Simulation summary

According to SevenNet-l3i5 (machine-learned potential), Re5FeCo4 [P4/mmm] has an energy of formation of 0.2 eV per atom.
At the DFT (PBEsol) level, La2NiLiGe4 [No. 38] shows an energy of formation of -0.8 eV per atom.
According to DFT (r2SCAN), Mn3Co4 [No. 107] has an energy of formation of -0.1 eV per atom.
According to hybrid DFT (HSE06), silver gallium oxide [No. 156] (remark: doubtful: it includes the strain energy of another functional's geometry) has an energy of formation of -1.2 eV per atom.
According to PET-OMat-S (machine-learned potential), ScZnGa [No. 189] has an energy of formation of -0.4 eV per atom.
According to PET-OMAD-S (machine-learned potential), Sc2Y2GaSb5 [R-3m] has an energy of formation of -0.8 eV per atom.
At the PET-OMat-S (machine-learned potential) level, ZrAgGe2 [No. 129] shows an energy of formation of -0.4 eV per atom.
At the vdW-DF level, imiterite (Ag2HgS2) shows an energy of formation of -0.2 eV per atom.